DFT results

Crystal	Case	Functional	Remark	Result
substitutional Zr on the W site next to Se vacancy in freestanding 2H-WSe2 monolayer	-	rev-vdW-DF2	such values missed their lab check	transition level above valence band (-1/-2) 1.34 eV; transition level below conduction band (-1/-2) 0.26 eV; transition level relative to the vacuum level (-1/-2) -3.97 eV
cuprite Cu2O	interstitial hydrogen complexed with interstitial hydrogen (H_i–H_i), global-minimum configuration found for each charge state	HSEsol	not checked against measurements	transition level above valence band (+1/0) 0.26 eV; pressure coefficient of the transition level's height above the valence band (+1/0) -18 meV/GPa; pressure coefficient of the transition level's depth below the conduction band (+1/0) 41 meV/GPa